Computed values

monoclinic calcium zirconium vanadium oxide (Ca2ZrVO6) (P2_1/c, monoclinic) by r2SCAN+U => average Bader charge of Ca 1.60 e, average Bader charge of Zr 2.61 e, average Bader charge of V 2.25 e, average Bader charge of O -1.34 e
orthorhombic intermetallic TaMn12 (Fmm2, orthorhombic) by r2SCAN => average Bader charge of Ta 0.83 e, average Bader charge of Mn -0.07 e
cubic ruthenium aluminum silicide (Ru2AlSi) (Fm-3m, cubic) by r2SCAN => average Bader charge of Ru -1.42 e, average Bader charge of Al 2.21 e, average Bader charge of Si 0.63 e
tetragonal strontium nickel gold phosphide (SrNiAuP) (P4/nmm, tetragonal) by r2SCAN => average Bader charge of Sr 1.40 e, average Bader charge of Ni 0.08 e, average Bader charge of Au -0.52 e, average Bader charge of P -0.96 e
Mn3FeAs2 (Ibam) by r2SCAN => average Bader charge of Mn 0.72 e, average Bader charge of Fe 0.25 e, average Bader charge of As -1.21 e
MnPd3Ge2 (Pnma) by r2SCAN => average Bader charge of Mn 0.87 e, average Bader charge of Pd -0.38 e, average Bader charge of Ge 0.14 e
trigonal cadmium indium plutonium chloride (CdInPuCl6) (P-31c, trigonal) by r2SCAN+U => average Bader charge of Cd 1.23 e, average Bader charge of In 0.85 e, average Bader charge of Pu 2.07 e, average Bader charge of Cl -0.69 e
orthorhombic intermetallic Ca6Ag5Ga (Cmmm, orthorhombic) by r2SCAN => average Bader charge of Ca 1.33 e, average Bader charge of Ag -1.29 e, average Bader charge of Ga -1.54 e
anorthite (CAS2) (P-1, triclinic) by r2SCAN => average Bader charge of Ca 1.67 e, average Bader charge of Al 2.58 e, average Bader charge of Si 3.33 e, average Bader charge of O -1.69 e
Ni5Te2O12 (C2) by r2SCAN+U => average Bader charge of Ni 1.39 e, average Bader charge of Te 3.36 e, average Bader charge of O -1.14 e
orthorhombic intermetallic MoPt5 (Cmmm, orthorhombic) by r2SCAN => average Bader charge of Mo 1.31 e, average Bader charge of Pt -0.26 e
hexagonal intermetallic Sc2CuAl3 (P6_3/mmc, hexagonal) by r2SCAN => average Bader charge of Sc 1.39 e, average Bader charge of Cu -1.80 e, average Bader charge of Al -0.32 e
orthorhombic vanadium chromium phosphide (V5Cr5P6) (Amm2, orthorhombic) by r2SCAN => average Bader charge of V 1.00 e, average Bader charge of Cr 0.71 e, average Bader charge of P -1.43 e
monoclinic cesium zinc oxide (Cs2Zn2O3) (C2/m, monoclinic) by r2SCAN => average Bader charge of Cs 0.80 e, average Bader charge of Zn 1.20 e, average Bader charge of O -1.34 e
orthorhombic intermetallic CaMgZn (Cmcm, orthorhombic) by r2SCAN => average Bader charge of Ca 1.30 e, average Bader charge of Mg 0.97 e, average Bader charge of Zn -2.28 e
orthorhombic scandium chromium boride (ScCrB4) (Pbam, orthorhombic) by r2SCAN => average Bader charge of Sc 1.69 e, average Bader charge of Cr 0.89 e, average Bader charge of B -0.64 e